First-principles data

Calculations on gaseous NHMe (name: methylaminyl radical) with binary-encounter-Bethe (BEB) theory on Hartree-Fock orbitals with an ωB97M-V threshold (remark: not checked against measurements; its ionization threshold is unsure) yield a total electron ionization cross section at 12 eV of 0.0800 Å², a total electron ionization cross section at 15 eV of 0.414 Å², a total electron ionization cross section at 20 eV of 1.40 Å², a total electron ionization cross section at 30 eV of 3.03 Å², a total electron ionization cross section at 50 eV of 4.53 Å² and a total electron ionization cross section at 70 eV of 4.93 Å².
With PBE0-D3(BJ)//ωB97X-D3(BJ), we obtain for the gas-phase dissociative electron attachment e⁻ + PCl2(OSiMe3) → PCl2 + OSiMe3⁻ (remark: not checked against measurements) a thermodynamic energy threshold E_thr at 0 K of 1.50 eV.